Calculations on Fe2CoGa (space group Fm-3m) with revTPSS yield a net moment of 1.54 μB per atom. Experimentally, it has a saturation moment per atom of 1.27 μB (L2_1). Calculations on a nanosheet of vanadium disulfide (same cell size and shape as MoS2) with DFT (PBEsol) (remark: doubtful: the smearing may have much effect on the result) yield a net moment of 0.29 μB per atom. Calculations on orthorhombic F5NiSc (space group No. 63) with PBE+U yield a net moment of 0.00 μB per atom. Calculations on antiperovskite CCo3Mg (antiferromagnetic order between adjacent (111) planes) with DFT-LDA yield a net moment of 0.00 μB per atom. Calculations on monoclinic Co4Fe7Ni3 (space group No. 6) (+2.25% [001]/[010] shear strain) with DFT (PBEsol) yield a net moment of 1.82 μB per atom. Calculations on trigonal NiPd (space group No. 164) with TPSS yield a net moment of 0.50 μB per atom. With DFT (PBE), we obtain for orthorhombic B2CoSi12 (space group No. 74) a net moment of 0.00 μB per atom. With DFT (PBE), we obtain for tetragonal CuO2Zn (space group No. 115) a net moment of 0.22 μB per atom.